Calculated properties

AlInPSb in R3m, +2.4% [1-100] uniaxial strain
functional: DFT-PBEsol
volume: 27.4 Å³ per atom